Computed values

crystal	symmetry	functional	result
TiNbMo	Fmm2	DFT (r2SCAN)	L* 81; a* 0.00; b* coordinate in CIELAB colour space 4; CIELAB chroma 4
Cs₂CeFe₂O₆	R3̄m	r2SCAN+U	electron effective mass for density of states calculations 10 m_e; Nc at room temperature 7.9e+20 per cm³; energy offset of the next same-spin conduction band 0.01 eV; mh* 9.8 m_e; mdh* 13 m_e; effective valence band density of states (300 K) 1.2e+21 per cm³
Hf₆CN	P3̄1c	DFT (r2SCAN)	nearest-neighbour Hf–N distance 2.24 Å; nearest-neighbour Hf–C distance 2.26 Å
BaEu₂ZnO₅	Pnma	DFT (r2SCAN)	electron occupation of the 5p subshell per barium atom 5.9; centre of gravity of the occupied Ba 5p states with respect to the top of the valence band -11.74 eV; electron occupation of the 5d subshell per europium atom 1.3; centre of gravity of the occupied Eu 5d states with respect to the top of the valence band -2.98 eV; electron occupation of the 4f subshell per europium atom 6.2; centre of gravity of the occupied Eu 4f states with respect to the top of the valence band -1.11 eV